DFT results

KFeAs [P4/nmm] by r2SCAN+rVV10 → hull distance 28 meV/atom, E_coh per atom 3.34 eV per atom, ρ 4.18 g/cm^3
Ru2SrP2 [#139] by r²SCAN → imaginary dielectric function ε2 (interband only) at 0.5 eV 11, imaginary dielectric function ε2 (interband only) at 0.75 eV 10, imaginary dielectric function ε2 (interband only) at 1 eV 10, imaginary dielectric function ε2 (interband only) at 1.25 eV 10, imaginary dielectric function ε2 (interband only) at 1.5 eV 14, imaginary dielectric function ε2 (interband only) at 2 eV 13
Ti2PbO5 [#59] by r2SCAN shifted to the HSE06 gap → optical absorption edge at 1 μm⁻¹ (direct transitions only) 4.48 eV, calculated excess of the optical onset over the energy gap 0.72 eV, optical absorption edge at 10 μm⁻¹ (direct transitions only) 4.78 eV, coefficient of direct absorption for 589 nm light 0.00 per μm, photovoltaic efficiency limit of a 0.5 μm film from direct optical transitions 0.0 %
SnBiAcO6 [#163] by r²SCAN → hull distance 0.0 meV/atom, E_coh per atom 4.98 eV per atom, ρ 7.65 g/cm^3, energy of formation including the spin-orbit interaction -2.019 eV per atom
NiPdF5 [P-1] by r2SCAN+U → Ni–F nearest-neighbor distance 1.94 Å, Pd–F nearest-neighbor distance 1.94 Å
Cs6Ag2O [P63mc] by r²SCAN → unscreened plasma frequency 1.44 eV, rms electron group velocity at EF 2.89 ×10⁵ m/s, interconnect figure of merit ρλ 71.4 ×10⁻¹⁶ Ω m², smallest principal plasma frequency 1.25 eV, largest principal plasma frequency 1.53 eV, electrical resistivity times electron mean free path (ρ·λ) for transport along the best axis 67.1 ×10⁻¹⁶ Ω m²
PtRuP [#62] by r²SCAN → DOS at the Fermi level (SOC included) 0.31 per eV per atom, spin-orbit-corrected cohesive energy E_coh 5.43 eV per atom
Ba2CuZn2 [C2/m] by r²SCAN → DOS at the Fermi level 0.72 per eV per atom
TaZr2HfN4 [#10] by r²SCAN → bulk elastic modulus 287 GPa
ordered Hf0.5Zr0.5O2 [#4] by r2SCAN shifted to the HSE06 gap → static index of refraction (electronic only) 2.12, high-frequency dielectric constant 4.49, optical constant n at 589 nm 2.16, optical birefringence (λ → ∞) 0.055, birefringence at a wavelength of 589 nm 0.060, Abbe's number 44
Al8MoHf3 [#160] by r²SCAN → average volume per atom 16 Å^3/atom
Bi2Ga2Zn [#127] by r²SCAN → DOS at the Fermi level (SOC included) 0.45 per eV per atom